First-principles data

Task: estimate the DFT (r2SCAN) result for trigonal MgPbS₂ in P3m1 (at p = 4 GPa).
Answer: relative volume change -7.959 %

Q: What does DFT-PBEsol give for orthorhombic Al₂Co₄CuNi in Cmmm?
A: The a is 5.028 Å, the lattice constant b is 7.033 Å, the length of lattice vector c is 5.015 Å, the crystal density is 7.715 g/cc and the average nearest-neighbor distance ⟨d_NN⟩ is 2.482 Å.